Simulation summary

With r²SCAN, we obtain for a Ni dopant on a Pt site (NiPt) in rhombohedral Sr$_2$PtPd$_3$ (R$\bar{3}$m) (1 in every 4 substituted) a unit cell dimension a of 5.559 angstrom, a c-axis length of 13.40 angstrom, a mean distance between the dopant and its 6 nearest neighbours of 2.678 angstrom and a relative change in volume per atom of -0.934 %.